{"formula": "ScWN3", "sg": "R3c", "case": "interstitial Cd", "xc": "r²SCAN", "change of the cell's net moment with one Cd atom added [μB]": 0.00}